Simulation summary

Compound, Case, Method, Remark, "Core-level Mo 3d5/2 binding energy (from the Fermi level, calibrated to one measured line) [eV]", Core-level Mo 3d5/2 binding-energy shift (relative to the substrate's own line) [eV]
uncovered (110) face of molybdenum, "surface Mo atom (bonded to 10 Mo, and to 2 C of the adsorbate; 0.2 Å above the adsorbate-free surface's top heavy atom; one of 2 alike) beside intact adsorbed tricarbonyl(1,3-cyclohexadiene)ruthenium, adsorbed at a surface density of 0.89 × 10¹⁴ per cm²", RPBE ΔSCF on r²SCAN+rVV10 geometries, "its lab check passed, but had no case like this", 227.88, -0.02